Simulation summary

crystal	space group	theory	remark	bulk modulus divided by modulus of rigidity	compressional wave velocity [km s⁻¹]	S-wave velocity V<sub>S</sub> [km s⁻¹]	Debye sound velocity v<sub>D</sub> [km s⁻¹]	θ<sub>Debye</sub> [K]	κ<sub>min</sub> [W/(m K)]
orthorhombic VMo<sub>3</sub>P<sub>2</sub>	Immm, No. 71	r2SCAN	metallic, and in good metals electrons carry most of the heat	1.98	7.15	3.93	4.38	545	1.5